Computed values

## RhAl (Pm-3m), in shear on (110) along [001], other stresses relaxed
r²SCAN results
remark: past the first instability in r2SCAN
shortest Rh-Al distance (among the unstrained crystal's neighbours, at the highest stress): 2.43 Å
longest Rh-Al distance (among the unstrained crystal's neighbours, at the highest stress): 3.07 Å
shortest Rh-Rh distance (among the unstrained crystal's neighbours, at the highest stress): 2.97 Å
longest Rh-Rh distance (among the unstrained crystal's neighbours, at the highest stress): 3.11 Å
shortest Al-Al distance (among the unstrained crystal's neighbours, at the highest stress): 2.97 Å
longest Al-Al distance (among the unstrained crystal's neighbours, at the highest stress): 3.11 Å